Computed values

Calculations on the (100) surface of WGeSi [P4/nmm] (11.4 Å film) with PET-MAD-S 1.6 (machine-learned potential) yield a surface energy of 2.39 J/m^2.
With PET-OMAD-S+D3(BJ) (machine-learned potential), we obtain for In2Al3As5 [Imm2] (remark: without LO-TO splitting) an ω_max(Γ) of 361 1/cm.
Calculations on ordered Mg0.5Cd0.5Al2O4 [F-43m] with HSE06@PBE yield a calculated widest gap in the density of states around E_F of 5.118 eV and a calculated E_LUMO − E_HOMO of 5.118 eV.
With PBE0, we obtain for Ga6As3PN2 [P1] a calculated energy gap of 2.54 eV.